DFT results

ωB97X-D3(BJ) run on gas-phase silylation reaction ReCl₅ + SiH₄ → Re(SiH₃)Cl₄ + HCl finished: Re-Si distance (new bond in the first product) = 2.48 Å, Re-Si Mayer bond order (new bond in the first product) = 0.94, Hirshfeld charge on the Re in the first product = 0.35 e, H-Cl distance (new bond in the second product) = 1.28 Å, H-Cl Mayer bond order (new bond in the second product) = 0.99